- Nb6AlTe (#200): r2SCAN unscreened plasma energy ħω_pl 2.9 eV, root-mean-square Fermi velocity 0.20 ×10⁶ m/s, total density of states at E_F (spin up + spin down) 1.53 per eV per atom, electron–phonon coupling constant λ 1.51, transport e-ph coupling strength (λ_tr) 1.55, phonon energy at which the cumulative transport electron-phonon coupling reaches half its total 19 meV
- RbAgThSe3 (#63): r2SCAN+rVV10 average phonon frequency of the Rb atoms 70 1/cm, average phonon frequency of the Ag atoms 89 1/cm, average phonon frequency of the Th atoms 97 1/cm, average phonon frequency of the Se atoms 136 1/cm